O8 Pt1 Rb3 Y3 in R-3m, rhombohedral by r2SCAN + spin-orbit coupling => SOC-induced valence-band spin splitting 0.00 meV, linear spin-splitting coefficient for holes 0.00 eV Å, spin splitting ΔCB 0.00 meV, linear spin-splitting coefficient of the conduction band 0.00 eV Å
Co1 Si1 V1 in F-43m, cubic by r2SCAN + spin-orbit coupling => SOC-induced valence-band spin splitting 6 meV, spin splitting ΔCB 0.00 meV
P1 S3 Te1 in P21/c, monoclinic by r2SCAN + spin-orbit coupling => SOC-induced valence-band spin splitting 0.00 meV, linear spin-splitting coefficient for holes 0.00 eV Å, spin splitting ΔCB 0.00 meV, linear spin-splitting coefficient of the conduction band 0.00 eV Å
monoclinic hafnium oxide in P21/c, monoclinic by r2SCAN + spin-orbit coupling => SOC-induced valence-band spin splitting 0.00 meV, linear spin-splitting coefficient for holes 0.00 eV Å, spin splitting ΔCB 0.00 meV, linear spin-splitting coefficient of the conduction band 0.00 eV Å
In7 Te10 in R32, rhombohedral by r2SCAN + spin-orbit coupling => SOC-induced valence-band spin splitting 9 meV, linear spin-splitting coefficient for holes 0.18 eV Å, spin splitting ΔCB 6 meV, linear spin-splitting coefficient of the conduction band 0.31 eV Å
B2 Cl8 Cs1 Tl1 in R-3, rhombohedral by r2SCAN + spin-orbit coupling => SOC-induced valence-band spin splitting 0.00 meV, linear spin-splitting coefficient for holes 0.00 eV Å, spin splitting ΔCB 0.00 meV, linear spin-splitting coefficient of the conduction band 0.00 eV Å
Ba4 O9 Sb2 in P63/m, hexagonal by r2SCAN + spin-orbit coupling => SOC-induced valence-band spin splitting 0.00 meV, linear spin-splitting coefficient for holes 0.00 eV Å, spin splitting ΔCB 0.00 meV, linear spin-splitting coefficient of the conduction band 0.00 eV Å
Cs1 K2 Nb1 O4 in I-42m, tetragonal by r2SCAN + spin-orbit coupling => SOC-induced valence-band spin splitting 0.00 meV, spin splitting ΔCB 0.00 meV
Y2CrO6 in I-42m by r2SCAN + spin-orbit coupling => SOC-induced valence-band spin splitting 0.00 meV, spin splitting ΔCB 0.00 meV
MgIn4S7 in P-3m1 by r2SCAN + spin-orbit coupling => SOC-induced valence-band spin splitting 0.00 meV, linear spin-splitting coefficient for holes 0.00 eV Å, spin splitting ΔCB 0.00 meV, linear spin-splitting coefficient of the conduction band 0.00 eV Å
B1 Cs3 F6 in Cmc21, orthorhombic by r2SCAN + spin-orbit coupling => SOC-induced valence-band spin splitting 2 meV, spin splitting ΔCB 0.00 meV
I1 K5 O2 Pd1 in P4/mmm, tetragonal by r2SCAN + spin-orbit coupling => SOC-induced valence-band spin splitting 0.00 meV, linear spin-splitting coefficient for holes 0.00 eV Å, spin splitting ΔCB 0.00 meV, linear spin-splitting coefficient of the conduction band 0.00 eV Å